Calculated properties

InGaN₂ in R3̄m, (112̄0) surface plane, 6.3 Å film by r2SCAN meta-GGA → electron work function 4.8 eV
zinc oxide in Immm, neutral Zn vacancy defect, under -1% of biaxial strain in the (110) plane, 32-atom cell by DFT-LDA → calculated largest spacing between adjacent energy levels near the Fermi level 0.745 eV, calculated ε(lowest unoccupied) − ε(highest occupied) 0.000 eV; vs observed: undoped ZnO (wurtzite, P63mc): band gap = 3.37 eV
AlBP2 in Imm2 by PBE+D3(BJ) → N(E) within ~0.4 eV of EF 0.148 states/eV per atom
NbMoN₂ in P6̄m2 by revPBE → N(E) within ~0.4 eV of EF 0.414 states/eV per atom
HgZnTe₂ in P4̄m2 by PET-OMat-S (machine-learned potential) → K0 37 GPa
YMoSe₃ in P3m1 by PBE+D3(BJ) → formation energy from the elements -0.8 eV per atom
HfZrSe₂Te₂ in Pm, two-dimensional (2D) nanosheet, 2 layers by PBE+D3(BJ) → N(E) within ~0.2 eV of EF 0.207 states/eV per atom
Na₄H₃F in P4/mmm, (110) surface plane, 4.8 Å film by HSE06@PBE → calculated band gap 4.1 eV
CdI2-type manganese(II) iodide by DFT-LDA (remark: not the ground state) → maximum spin magnetic moment on a single atom 4.215 Bohr magnetons; vs observed: ordered moment = 4.6 μB (hexagonal, for Mn, neutron diffraction)
aluminum phosphate in P2₁, (001) surface plane, 9.0 Å film by PBE+D3(BJ) → surface energy γ 1.1 J/m^2
Co₃Cu₂ in C2/m, (001) surface plane, 3.9 Å film by SevenNet-l3i5 (machine-learned potential) → surface energy γ 1.6 J/m^2
cubic vanadium carbide, Sc substitutional on vanadium, 1 in 16 by DFT (PBEsol) → N(E) within ~0.4 eV of EF 0.534 states/eV per atom